crystal  space group  method  result
yttrium ruthenium nitride Y8Ru4N3  P4mm  r2SCAN+rVV10, from the Fermi surface  average plasma frequency 2.60 eV
NiCuBe2 intermetallic  Fm-3m  r2SCAN, from the Fermi surface  average plasma frequency 8.55 eV
LiNb2Pd2 intermetallic  I4/mmm  r2SCAN, from the Fermi surface  average plasma frequency 5.13 eV
potassium platinum germanide K3PtGe4  Pmmn  r2SCAN+rVV10, from the Fermi surface  average plasma frequency 3.26 eV
actinium iridium boride AcIrB  Cmce  PBE, from the Fermi surface  average plasma frequency 2.15 eV
NiAs-type ScTe  -  r2SCAN, from the Fermi surface  average plasma frequency 3.09 eV
rubidium tungsten sulfide RbW4S8  P-1  r2SCAN+rVV10, from the Fermi surface  average plasma frequency 1.57 eV
titanium indium nitride Ti2In12N  P-3m1  r2SCAN+rVV10, from the Fermi surface  average plasma frequency 6.03 eV
NbGeAs  P4/nmm  r2SCAN+rVV10, from the Fermi surface  average plasma frequency 2.57 eV
cesium platinum phosphide CsPt4P2  Cmmm  r2SCAN, from the Fermi surface  average plasma frequency 3.01 eV
lanthanum lutetium bismuth oxide LaLuBiO2  P4/mmm  r2SCAN+rVV10, from the Fermi surface  average plasma frequency 4.58 eV
Zr4PSBr4  Pm  a sum over the Fermi surface (r2SCAN on LDA's structure, without spin-orbit coupling)  average plasma frequency 3.78 eV; largest plasma energy ħω_p along any direction 4.65 eV; root mean square Fermi velocity 6.72 10⁵ m/s; product of bulk resistivity and electron mean free path 24.4 10⁻¹⁶ Ω m²; best-axis resistivity scaling figure of merit ρ0 × λ 15.9 10⁻¹⁶ Ω m²; net transport spin polarization along the majority-spin direction 0.0 %
VRe2 intermetallic  P-3m1  r2SCAN, from the Fermi surface  average plasma frequency 7.66 eV
orthorhombic MnP  -  r2SCAN, from the Fermi surface  average plasma frequency 2.57 eV
strontium indium nitride SrInN  P4/nmm  r2SCAN+rVV10, from the Fermi surface  average plasma frequency 3.88 eV
ScCuSn intermetallic  F-43m  r2SCAN, from the Fermi surface  average plasma frequency 1.49 eV